Computed values

Bi$_2$OClF$_3$ in C2/m, no. 12
functional: r2SCAN
ρ: 7.44 g/cm³
formation energy with respect to competing phases: 51 meV atom⁻¹
energy of cohesion: 3.67 eV/atom

beta-chromium phosphate
functional: r²SCAN+rVV10
ρ: 4.00 g/cm³
energy of cohesion: 5.59 eV/atom

Bi2NiFeO6 in Pc
functional: r²SCAN+U
ρ: 8.61 g/cm³

BiInSe$_2$S in Pnma, no. 62
functional: r²SCAN+rVV10
ρ: 6.43 g/cm³
energy of cohesion: 3.30 eV/atom

Ba$_2$Be$_2$SnO$_6$ in R$\bar{3}$m, no. 166
functional: r2SCAN
ρ: 5.81 g/cm³
formation energy with respect to competing phases: 45 meV atom⁻¹
energy of cohesion: 5.61 eV/atom

NaZrIrSn in F$\bar{4}$3m, no. 216
functional: r2SCAN
ρ: 9.78 g/cm³
energy of cohesion: 4.83 eV/atom

Eu$_4$B$_2$O$_9$ in P$\bar{1}$, no. 2
functional: r2SCAN
ρ: 6.42 g/cm³
formation energy with respect to competing phases: 32 meV atom⁻¹
energy of cohesion: 6.14 eV/atom

ScWO4 in P-1
functional: r2SCAN
ρ: 7.06 g/cm³
formation energy with respect to competing phases: 24 meV atom⁻¹
energy of cohesion: 6.79 eV/atom

Li$_4$Y$_2$GaSi in Pmma, no. 51
functional: PBE
ρ: 3.02 g/cm³
formation energy with respect to competing phases: 36 meV atom⁻¹
energy of cohesion: 3.11 eV/atom
density of states at the Fermi energy: 0.55 per eV per atom

HgTe (mercury telluride) in F$\bar{4}$3m, no. 216
functional: r2SCAN
ρ: 7.68 g/cm³
formation energy with respect to competing phases: -197 meV atom⁻¹
energy of cohesion: 1.57 eV/atom
density of states at the Fermi energy: 0.005 per eV per atom
experiment: density = 8.2 g/cm³ (300 K), cohesive energy = 71.7 kcal/mol

CrRu$_3$Si$_3$Te in R3, no. 146, spin-paired calculation
functional: r2SCAN
ρ: 8.31 g/cm³
energy of cohesion: 5.01 eV/atom
density of states at the Fermi energy: 0.10 per eV per atom

KLaS$_2$ (potassium lanthanum sulfide) in R$\bar{3}$m, no. 166
functional: r²SCAN+rVV10
ρ: 3.51 g/cm³
energy of cohesion: 5.03 eV/atom

KGa2Bi3 in P-421m
functional: r2SCAN
ρ: 7.34 g/cm³
formation energy with respect to competing phases: 29 meV atom⁻¹
energy of cohesion: 2.41 eV/atom
density of states at the Fermi energy: 0.12 per eV per atom

half-Heusler LiAlSi
functional: r2SCAN
ρ: 1.99 g/cm³
formation energy with respect to competing phases: -115 meV atom⁻¹
energy of cohesion: 3.53 eV/atom

Pb$_3$(PF$_6$)F$_5$ in P1, no. 1
functional: r²SCAN+rVV10
ρ: 6.83 g/cm³
energy of cohesion: 4.24 eV/atom

LaHfSbO$_6$ in P$\bar{6}$c2, no. 188
functional: r2SCAN
ρ: 6.81 g/cm³
formation energy with respect to competing phases: 44 meV atom⁻¹
energy of cohesion: 6.26 eV/atom